crystal; space group; case; experiment; functional; result
orthorhombic zinc silicon nitride; Pna2_1; +2.4% biaxial strain in the (010) plane, other dimensions held; -; HSE06@PBE; computed electronic band gap 4.45 eV
SrMgOsO4; I4mm; -; -; HSE06; computed electronic band gap 0.00 eV
Y2CoGa8; P4/mmm; +1.6% biaxial strain in the (110) plane; -; MACE-MPA-0 (machine-learned potential); volume 18.7 Å³/atom
WSSe; -; 2D form; -; PBE; electron effective mass m* 0.37 mₑ
β-silicon nitride; -; +2.25% biaxial strain in the (11-20) plane, other dimensions held; Si3N4 (amorphous): electron mass 0.5 m_e (film, approximate value); SCAN; electron effective mass m* 0.50 mₑ
yttrium fluoride; Pm-3m; -; -; PBE0; computed electronic band gap 10.07 eV
NbZr2SiO8; P-4m2; -; -; MACE-MPA-0 (machine-learned potential); formation energy -2.83 eV/atom
ordered ZnSe0.5Te0.5; P3m1; -; ZnSe0.5Te0.5 (alloy, F-43m): band gap 2.3 eV; HSE06@PBE; computed lowest direct bandgap 1.214 eV